Calculated properties

| formula | symmetry | case | theory | result |
|---|---|---|---|---|
| cubic Sc2O3 | Ia-3 | Al on Sc's site next to N on O's site, charge 0, C1 symmetry | HSE06 at r2SCAN's lattice | bond length N-Al (at the defect) 1.975 Å; mean distance from Al to 4 O neighbours (for the defect's Al) 1.981 Å |
| wurtzite AlN | P63mc | interstitial N, charge -3, Cs symmetry | RPBE at r2SCAN's lattice | bond length N-Al (the shortest at the defect) 1.792 Å |